Simulation summary

* V₄CrRu₃ (P4/mmm): DFT (PBEsol) density of states within about 0.2 eV of the Fermi level 1.052 states/eV per atom